Simulation summary

At the r2SCAN meta-GGA level, tetragonal AgAlBaGa2 (I-4m2) shows a bare plasma frequency ω_pl of 4.76 eV, a root-mean-square Fermi velocity of 7.34 ×10⁵ m/s, a figure of merit ρ_0λ of 16.4 ×10⁻¹⁶ Ω m², a minimum plasma frequency of 4.70 eV, a maximum plasma frequency of 4.88 eV and an electrical resistivity times electron mean free path (ρ·λ) for transport along the best axis of 15.7 ×10⁻¹⁶ Ω m².
At the r2SCAN meta-GGA level, orthorhombic Ti2Zn (Cmcm) shows a bare plasma frequency ω_pl of 2.08 eV, a root-mean-square Fermi velocity of 1.96 ×10⁵ m/s, a figure of merit ρ_0λ of 25.0 ×10⁻¹⁶ Ω m², a minimum plasma frequency of 1.45 eV, a maximum plasma frequency of 2.42 eV and an electrical resistivity times electron mean free path (ρ·λ) for transport along the best axis of 17.2 ×10⁻¹⁶ Ω m².
According to r²SCAN+rVV10, orthorhombic Ac3GeSe2 (Immm) has a bare plasma frequency ω_pl of 3.41 eV, a root-mean-square Fermi velocity of 6.89 ×10⁵ m/s, a figure of merit ρ_0λ of 29.7 ×10⁻¹⁶ Ω m², a minimum plasma frequency of 3.11 eV, a maximum plasma frequency of 3.63 eV and an electrical resistivity times electron mean free path (ρ·λ) for transport along the best axis of 27.2 ×10⁻¹⁶ Ω m².
According to r2SCAN meta-GGA, Dy2CoGa8 (P4/mmm) has a bare plasma frequency ω_pl of 5.10 eV, a root-mean-square Fermi velocity of 7.23 ×10⁵ m/s, a figure of merit ρ_0λ of 14.6 ×10⁻¹⁶ Ω m², a minimum plasma frequency of 3.37 eV, a maximum plasma frequency of 5.77 eV and an electrical resistivity times electron mean free path (ρ·λ) for transport along the best axis of 11.7 ×10⁻¹⁶ Ω m².
At the r2SCAN meta-GGA level, monoclinic Au3Ga2In2 (C2/m) shows a bare plasma frequency ω_pl of 5.99 eV, a root-mean-square Fermi velocity of 9.34 ×10⁵ m/s, a figure of merit ρ_0λ of 13.6 ×10⁻¹⁶ Ω m², a minimum plasma frequency of 5.04 eV, a maximum plasma frequency of 6.87 eV and an electrical resistivity times electron mean free path (ρ·λ) for transport along the best axis of 10.6 ×10⁻¹⁶ Ω m².
According to r2SCAN meta-GGA, hexagonal CuInN2Zr4 (P-6m2) has a bare plasma frequency ω_pl of 3.15 eV, a root-mean-square Fermi velocity of 3.37 ×10⁵ m/s, a figure of merit ρ_0λ of 18.6 ×10⁻¹⁶ Ω m², a minimum plasma frequency of 2.04 eV, a maximum plasma frequency of 3.58 eV and an electrical resistivity times electron mean free path (ρ·λ) for transport along the best axis of 14.5 ×10⁻¹⁶ Ω m².
According to r2SCAN meta-GGA, NbIr3 (Pm-3m) has a bare plasma frequency ω_pl of 5.53 eV, a root-mean-square Fermi velocity of 7.50 ×10⁵ m/s and a figure of merit ρ_0λ of 12.7 ×10⁻¹⁶ Ω m².
At the r2SCAN meta-GGA level, Ca6PdPt5 (Cmmm) shows a bare plasma frequency ω_pl of 3.20 eV, a root-mean-square Fermi velocity of 6.06 ×10⁵ m/s, a figure of merit ρ_0λ of 31.5 ×10⁻¹⁶ Ω m², a minimum plasma frequency of 2.97 eV, a maximum plasma frequency of 3.34 eV and an electrical resistivity times electron mean free path (ρ·λ) for transport along the best axis of 29.9 ×10⁻¹⁶ Ω m².
According to r2SCAN meta-GGA, orthorhombic Au4Na4Rb3 (Immm) has a bare plasma frequency ω_pl of 2.35 eV, a root-mean-square Fermi velocity of 4.34 ×10⁵ m/s, a figure of merit ρ_0λ of 42.4 ×10⁻¹⁶ Ω m², a minimum plasma frequency of 1.80 eV, a maximum plasma frequency of 2.65 eV and an electrical resistivity times electron mean free path (ρ·λ) for transport along the best axis of 32.7 ×10⁻¹⁶ Ω m².
According to r²SCAN+rVV10, Ra3Mg2As4 (C2/m) has a bare plasma frequency ω_pl of 0.48 eV, a root-mean-square Fermi velocity of 2.44 ×10⁵ m/s, a figure of merit ρ_0λ of 552 ×10⁻¹⁶ Ω m², a minimum plasma frequency of 0.18 eV, a maximum plasma frequency of 0.59 eV and an electrical resistivity times electron mean free path (ρ·λ) for transport along the best axis of 390 ×10⁻¹⁶ Ω m².
At the r2SCAN meta-GGA level, cubic CrIrTaTi (F-43m) shows a bare plasma frequency ω_pl of 2.97 eV, a root-mean-square Fermi velocity of 4.65 ×10⁵ m/s and a figure of merit ρ_0λ of 28.2 ×10⁻¹⁶ Ω m².
At the r²SCAN+rVV10 level, NiSnTe4 (P2/m) shows a bare plasma frequency ω_pl of 3.47 eV, a root-mean-square Fermi velocity of 5.77 ×10⁵ m/s, a figure of merit ρ_0λ of 25.4 ×10⁻¹⁶ Ω m², a minimum plasma frequency of 2.67 eV, a maximum plasma frequency of 4.35 eV and an electrical resistivity times electron mean free path (ρ·λ) for transport along the best axis of 17.9 ×10⁻¹⁶ Ω m².